Crystal, Space group, System, Theory, Result
Y2TeSe, R3m, -1.5% uniaxial strain along [11-20], HSE12s, V/N 26.1 Å3/atom
B19 MoIr, Pmma, -1% uniaxial deformation along [001], r2SCAN, maximum first-shell Ir–neighbour separation r_max 2.780 Å; average strain perpendicular to the loading direction 0.237 %
Sr₄BiTe₂Br, I4/mmm, -, optB88-vdW, formation enthalpy -1.72 eV/atom
Mg₃Zn₄O₇, R3m, (0001) plane strained biaxially by +3%, PBEsol, frequency of the lowest Γ-point optical mode (negative values denote imaginary frequencies) 49.25 cm-1
B₂Al₂NAs₃, C2, -, RPA@r2SCAN, formation enthalpy -0.31 eV/atom
NiPtAl2, P4/mmm, -, optPBE-vdW, DOS near E_F (about ±0.2 eV) 0.417 states/eV per atom; average Fermi velocity 6.738 10⁵ m/s
KCdSbI₅Br, P1, -, r2SCAN, Θ_D (elastic) 101.8 K
La₄GePTe₂, P2/m, -, optPBE-vdW, formation enthalpy -1.53 eV/atom